Q: What does r2SCAN meta-GGA give for a (1 0 0) slab of SnPb₄Se₅ [No. 71] (8.6 Å film)?
A: The mean NN distance is 2.818 Å, the vertical distance between the film's topmost and bottommost nuclei is 6.617 Å and the shortest interatomic distance d_min is 2.741 Å.

Task: estimate the HSE06 hybrid DFT result for substitutional B on the Al site (site 3 of 3) in ordered In₀.₅Ga₀.₁₂₅Al₀.₃₇₅P [No. 6] (1 in 6).
Answer: computed largest energy gap near the Fermi level 1.388 eV and computed E_LUMO − E_HOMO 1.388 eV

Task: estimate the HSE06 hybrid DFT result for ZnPrSbO [No. 129].
Answer: magnetic moment 0.5 μB per atom

Q: What does r2SCAN meta-GGA give for a neutral Ca-on-Cu antisite (5-fold site) in CaCu2P2 [P4/nmm] (30-atom cell)?
A: The DOS near EF (about ±0.4 eV) is 0.239 states/eV per atom.

Q: What does r2SCAN meta-GGA give for substitutional Al on the Fe site (site 1 of 4) in Co₃Fe₂ [No. 156] (6.25% Al)?
A: The DOS near EF (about ±0.4 eV) is 0.846 states/eV per atom, the spin polarisation in the vicinity of the Fermi level is -70.41 % and the largest local spin magnetic moment μ_spin is 2.852 μB.

Q: What does r2SCAN meta-GGA give for a neutral Te-on-Ti antisite in TlCuTiTe3 [P-1] (36-atom cell)?
A: The computed E_LUMO − E_HOMO is 0.187 eV.

Q: What does r2SCAN meta-GGA give for a neutral Sb vacancy (site 1 of 5) in In7P2Sb5 [Cm] (42-atom cell, from the pure elements)?
A: The defect formation energy is 2.3 eV.

Q: What does HISS give for Zn₃SSe₂ [No. 156]?
A: The computed largest energy gap near the Fermi level is 2.996 eV and the computed E_LUMO − E_HOMO is 2.996 eV.

Task: estimate the HSE06 hybrid DFT result for a neutral La vacancy in LaRh3Ga2 [P6/mmm] (36-atom cell, from the pure elements) (remark: doubtful: it includes the strain energy of another functional's geometry).
Answer: defect formation energy 4.0 eV

Task: estimate the HSE12s result for substitutional Br on the Te site (next to 3 Bi) in a sheet of BiSbSeTe₂ (7.14% Br).
Answer: largest local spin magnetic moment μ_spin 0.043 μB

Q: What does HLE17 give for substitutional Cd on the Tl site in HgTlAsS₃ [No. 64] (25% Cd) (remark: doubtful: the moment doesn't fit the electron count, so bands are partly filled on this k-mesh)?
A: The net spin magnetic moment per cell is 0.781 μB and the largest local spin magnetic moment μ_spin is 0.231 μB.

Q: What does DFT (PBEsol) give for a (1 1 0) slab of CsCl-type TcV (4.2 Å film)?
A: The DOS near EF (about ±0.2 eV) is 1.159 states/eV per atom.

Task: estimate the vdW-DF-C09 result for a neutral In self-interstitial in InZnAu₁₄ [No. 123] (32-atom cell).
Answer: DOS near EF (about ±0.4 eV) 0.284 states/eV per atom

Task: estimate the mBEEF result for substitutional Re on the Fe site (site 1 of 2) in 6H-FeBaO₃ (1 in 6) (remark: doubtful).
Answer: DOS near EF (about ±0.4 eV) 0.206 states/eV per atom, spin polarisation in the vicinity of the Fermi level -94.66 %, net spin magnetic moment per cell 19.01 μB and largest local spin magnetic moment μ_spin 3.978 μB

Task: estimate the HISS result for a neutral Te-on-Sc antisite defect in scandium monotelluride (ScTe) [No. 129] (32-atom cell).
Answer: DOS near EF (about ±0.4 eV) 0.467 states/eV per atom

Q: What does PET-OMat-S (machine-learned potential) give for a neutral missing Ta atom in NbTa₂O₆ [No. 136] (36-atom cell, from the pure elements)?
A: The defect formation energy is 1.8 eV.

Q: What does AM05 give for a neutral Ge-on-Sn antisite defect in ordered HfSn₀.₅Ge₀.₅O₄ [No. 35] (48-atom cell, from the pure elements) (remark: doubtful: it includes the strain energy of another functional's geometry)?
A: The defect formation energy is 0.5 eV.

Q: What does DFT (PBEsol) give for a neutral Zr-on-Ba antisite defect (site 2 of 2) in TaZr₂Ba₃O₉ [No. 164] (30-atom cell, from the pure elements)?
A: The defect formation energy is 3.7 eV.

Q: What does DFT (PBEsol) give for the (11-20) surface of InAl3As3Sb [R3m] (10.4 Å film)?
A: The EA is 4.5 eV.

Q: What does MS-B86bl give for the (100) surface of Mg7InSn2 [I4/mmm] (9.6 Å film) (remark: doubtful: it includes the strain energy of another functional's geometry)?
A: The surface formation energy is 0.6 J/m2.

Task: estimate the PET-OMAD-S+D3(BJ) (machine-learned potential) result for ordered Hf₀.₅Ti₀.₅PtSe₄ [No. 5].
Answer: E_form -0.7 eV/atom

Task: estimate the r2SCAN+D3(BJ) result for Be substituting for Al in Pt3Al [Pm-3m] (1 in 8).
Answer: DOS near EF (about ±0.4 eV) 0.594 states/eV per atom

Q: What does DFT (PBEsol) give for In₂Ba₄O [No. 141]?
A: The DOS near EF (about ±0.4 eV) is 0.386 states/eV per atom.

Task: estimate the rev-vdW-DF2 result for PtSbTe [No. 198].
Answer: DOS near EF (about ±0.4 eV) 0.472 states/eV per atom

Task: estimate the MACE-MPA-0 (machine-learned potential) result for a (1 1 0) slab of CoMo₂Ti₃ [No. 123] (8.7 Å film).
Answer: surface formation energy 2.1 J/m2

Task: estimate the rVV10 result for a sheet of WMo2S3Te3 [Cm] (1 layer).
Answer: E_form -0.4 eV/atom

Task: estimate the HISS+SOC result for the (110) surface of RhSbO4 [I41md] (11.6 Å film).
Answer: computed minimum direct energy gap 3.337 eV

Task: estimate the r2SCAN meta-GGA result for substitutional As on the Se site in Sb₂SeTe₂ [No. 62] (1 in 8).
Answer: largest local spin magnetic moment μ_spin 0.451 μB

Q: What does r2SCAN+SOC give for a neutral missing N atom in Bi₃Ca₉N₂ [No. 164] (28-atom cell)?
A: The DOS near EF (about ±0.4 eV) is 0.486 states/eV per atom.

Task: estimate the r2SCAN meta-GGA result for the (100) surface of LaCu2GaSn [P4/nmm] (4.4 Å film).
Answer: mean NN distance 2.623 Å, vertical distance between the film's topmost and bottommost nuclei 2.913 Å and shortest interatomic distance d_min 2.483 Å

Task: estimate the r2SCAN meta-GGA result for a neutral missing Rb atom (10-fold site) in Rb₂P₃ [No. 69] (30-atom cell).
Answer: average displacement of first-nearest-neighbor atoms away from the defect site 0.058 Å and maximum change in position of a host atom 0.187 Å

Task: estimate the DFT (PBEsol) result for Mn3B4 [C2/m].
Answer: magnetic moment 0.7 μB per atom